1. monoclinic Ga2O3: WC calculated smallest direct gap 2.196 eV; vs experiment: smallest direct gap = 4.9 eV (β, ARPES)
2. SrMg2Sb2 [I4/mmm]: MN15-L calculated band gap 0.40 eV
3. ScSnTe [P4/nmm], ε_biax = +1% in the (001) plane: DFT-PBEsol lowest optical phonon at the zone centre (negative if imaginary) 44.23 cm⁻¹
4. Cs4KF5 [I4]: DFT-HSE06 (remark: doubtful) hole mass (harmonic mean over directions) 1.906 m_e